PBEsol run on Sr4Bi2O (I4mm), (100) face, 5.0 Å thick layer finished: specific surface energy = 0.59 J m-2
vdW-DF run on WRhPtNi (I-4m2), (100) face, 5.7 Å thick layer finished: density of electronic states g(E) within roughly 0.2 eV on either side of the Fermi level = 1.153 states/eV per atom
PBEsol run on ordered Ba1.5Ca0.5GeO4 (P-3m1), selenium dopant on an oxygen site (2-fold site), site fraction 1/16 (remark: doubtful: two programs disagree under PBEsol) finished: ΔE_sub = 3.05 eV
PBEsol run on Fe4CoGa (P4/mmm), (110) face, 8.1 Å thick layer finished: specific surface energy = 2.23 J m-2
PBEsol run on KBa3Nb4O12 (P4/mmm), neutral barium vacancy (site 3 of 3), 40-atom simulation cell finished: density of electronic states g(E) within roughly 0.4 eV on either side of the Fermi level = 0.183 states/eV per atom
MACE-MPA-0 (machine-learned potential) run on Ti4NbRu5 (P4/mmm) finished: atomic volume = 14.8 Å³/atom
PBEsol+DMFT run on ZrTi2Fe3 (P4/mmm), (110) surface, 8.4 Å film finished: long-time d-shell moment in the paramagnet (maximum over sites) = 0.585 Bohr magnetons, highest instantaneous on-site magnetic moment of the d electrons = 1.855 Bohr magnetons, mass enhancement factor = 1.458
Stillinger-Weber (force field) run on Hg3SSe2 (Cc), (010) face, 6.4 Å thick layer finished: specific surface energy = 0.59 J m-2
PBEsol run on Bi4Si3O12 (I-43d), Pd substituting for Si, 1 in 6 finished: ΔE_sub = 10.03 eV
HSE06+D3 run on InSe2 (C2/m), two-dimensional (2D) nanosheet, 2 layers thick finished: E_vac − E_VBM = 6.05 eV
r2SCAN+rVV10 run on V4AuCuC2 (P-6m2) finished: density of electronic states g(E) within roughly 0.4 eV on either side of the Fermi level = 0.640 states/eV per atom
r2SCAN run on MgZn2Se2Te (Cm), (010) face, 8.3 Å thick layer finished: specific surface energy = 0.40 J m-2